crystal & symmetry & system & theory & remark & E_form [eV] \\
\hline
stannite copper cadmium tin selenide & I-42m & neutral interstitial Sn (Sn_i), relative to the pure elements, supercell of 32 atoms & PBEsol & - & 1.80 \\
CdBeSi2P4 & I-4 & neutral vacant Cd site (Va_Cd), relative to the pure elements, supercell of 32 atoms & WC & doubtful: it includes the strain energy of another functional's geometry & 2.88 \\
BAlSb2 & R3m & neutral vacant Sb site (Va_Sb) (next to 1 Al and 3 B), relative to the pure elements, supercell of 28 atoms & r2SCAN & - & 3.77 \\
ThPd4Al8 & C2/m & neutral Al vacancy (10-fold site), 26-atom cell, from the pure elements & r2SCAN & - & 1.72 \\
AlCl3 & C2/m & neutral Cl vacancy (site 1 of 2), under -1.5% of biaxial strain in the (001) plane, 32-atom cell, Al-rich & PBEsol+D3(BJ) & doubtful: it includes the strain energy of another functional's geometry & 2.02 \\
Nb6PbSn & Pm-3 & neutral Sn vacancy, 32-atom cell, from the pure elements & PET-OMat-S (machine-learned potential) & - & 4.15 \\
hafnium zirconium carbide (Hf2Zr2C3) & R3m & neutral vacant C site (Va_C) (site 2 of 3), relative to the pure elements, supercell of 28 atoms & PBEsol & - & 2.05 \\
K2Ga3 intermetallic & I4/mmm & neutral vacant K site (Va_K) (16-fold site), 30-atom cell, K-rich growth conditions & r2SCAN & - & 0.72 \\
tantalum niobium oxide (TaNbO5) & Pm & neutral vacant Nb site (Va_Nb), relative to the pure elements, supercell of 28 atoms & MACE-MPA-0+D3(BJ) (machine-learned potential) & doubtful & 14.51 \\
MoSeTe & - & neutral Te vacancy (site 2 of 2) in a sheet, 36-atom cell, from the pure elements & optB88-vdW & doubtful: it includes the strain energy of another functional's geometry & 1.63 \\
SnGeSi4 & Imm2 & neutral Si vacancy (next to 2 Si and 2 Sn), 30-atom cell, from the pure elements & revPBE & doubtful: it includes the strain energy of another functional's geometry & 1.30 \\
LiMnO2 & Fddd & neutral H interstitial, 32-atom cell, from the pure elements & WC & doubtful: it includes the strain energy of another functional's geometry & 1.10 \\
ordered Hf0.75Zr0.25O2 & Amm2 & neutral vacant O site (Va_O) (site 5 of 6), relative to the pure elements, supercell of 24 atoms & r2SCAN & doubtful: it includes the strain energy of another functional's geometry & 6.62 \\
Al2In2As3Sb & R3m & neutral In-on-Sb antisite (In_Sb), relative to the pure elements, supercell of 32 atoms & MACE-MPA-0+D3(BJ) (machine-learned potential) & - & 1.00 \\
indium gallium aluminum nitride (InGaAl4N6) & Cm & neutral H interstitial (H_i), relative to the pure elements, supercell of 36 atoms & PET-OMat-S+D3(BJ) (machine-learned potential) & - & 1.16 \\
MnCo4Ni3 & P-4m2 & neutral Ni vacancy (next to 8 Co, 2 Mn and 2 Ni), 32-atom cell, from the pure elements & PET-OMat-S (machine-learned potential) & - & 1.87 \\
Si2CGe & P3m1 & neutral vacant Si site (Va_Si) (next to 3 C), relative to the pure elements, supercell of 32 atoms & PBE & doubtful & -0.95 \\
CuPt-ordered InAlP2 & R3m & neutral P-on-In antisite, 28-atom cell, from the pure elements & PW91 & doubtful: it includes the strain energy of another functional's geometry & 1.58 \\
Ti3Co3Ge2Si & P3 & neutral Ge vacancy (next to 3 Co and 6 Ti), 27-atom cell, from the pure elements & rev-vdW-DF2 & doubtful: it includes the strain energy of another functional's geometry & 2.72 \\
ordered Ga0.2Al0.8As & I-4 & neutral vacant As site (Va_As) (next to 3 Al and 1 Ga), relative to the pure elements, supercell of 30 atoms & PBE & doubtful: it includes the strain energy of another functional's geometry & 3.56 \\
WMoC2 & Pmm2 & neutral Mo vacancy, 32-atom cell, from the pure elements & PW91 & doubtful: it includes the strain energy of another functional's geometry & 5.90 \\
zirconium titanium platinum silicide (Zr2TiPtSi4) & Pm & neutral vacant Si site (Va_Si) (next to 2 Pt, 2 Si, 2 Ti and 3 Zr), relative to the pure elements, supercell of 32 atoms & r2SCAN & - & 0.64 \\
tantalum tungsten sulfide (TaW3S8) & Pmm2 & neutral vacant S site (Va_S) (site 4 of 4), relative to the pure elements, supercell of 24 atoms & SevenNet-0 (machine-learned potential) & doubtful: it includes the strain energy of another functional's geometry & 2.65 \\
c-hafnium(IV) nitride & - & neutral interstitial N (N_i), 28-atom cell, N-rich growth conditions & r2SCAN+rVV10 & doubtful: it includes the strain energy of another functional's geometry & 4.09 \\